{"formula": "initially bare Al(110), after adsorbing 13.3 O per nm²", "case": "0.90 nm² cell", "xc": "r²SCAN+rVV10", "remark": "a rebuilt layer, which a real surface needn't reach; from a provisional projection", "initial-state average ICOHP of the back bonds to Al left unbroken, for surface Al that gains 1 added O neighbours [eV]": -1.81, "final-state average ICOHP of the unbroken back bonds to Al of surface Al atoms having 1 added O neighbors [eV]": -2.27}